Crystal & Space group & System & Method & Remark & A$_{iso}$(²⁹Si) [MHz] & Axial component b of the ²⁹Si hyperfine tensor (A∥ = a + 2b) [MHz] \\
\hline
diamond cubic Si & #227 & ($\mathrm{Au_{Si}}$ + $\mathrm{H_{i}}$) complex, charge +1, spin 1/2, about C1 symmetry, nucleus: Si with 4 Si at 2.35 to 2.36 Å, 3.78 Å from the atom with the most spin & DD-PBE0 on HSE06 geometries & the isotropic part lacks core polarization & -13.3 & -4.19 \\